{"compound": "HfTa2Ge2", "space_group": "#127", "method": "hybrid DFT (HSE06)", "formation energy per atom [eV per atom]": -0.5}